Calculated properties

r²SCAN gives a (001)-oriented NaCl surface (film 8.4 angstroms in thickness) a film thickness measured between the outermost atomic centers of 5.660 Å.
HSE predicts that a (100)-oriented CsGaH4 surface in Pnma, orthorhombic (film 4.9 angstroms in thickness) (remark: doubtful: two programs disagree under PBEsol) has a film thickness measured between the outermost atomic centers of 4.780 Å and a minimum interatomic distance of 1.584 Å.
r²SCAN gives a (001)-oriented KGaH2 surface in Cmcm, orthorhombic (film 13.5 angstroms in thickness) a film thickness measured between the outermost atomic centers of 11.66 Å and a minimum interatomic distance of 1.624 Å.
HSE predicts that a (100)-oriented FrNaH2 surface in P4/nmm, tetragonal (film 9.0 angstroms in thickness) has a film thickness measured between the outermost atomic centers of 6.957 Å and a minimum interatomic distance of 2.205 Å.